Q: What does r²SCAN+rVV10 give for the (111) surface of Al3Ni (space group Pm-3m) (8.9 Å film) (remark: doubtful: it includes the strain energy of another functional's geometry)?
A: The surface energy is 0.9 J m⁻².